DFT results

Compound; Space group; System; Method; V_solid at the calculated melting point Tm (ab initio MD) [Å^3/atom]
Sc4NiZn; F-43m; temperature: melting, phases: both; ab initio molecular dynamics (r2SCAN, at a learned potential's melting point); 20.61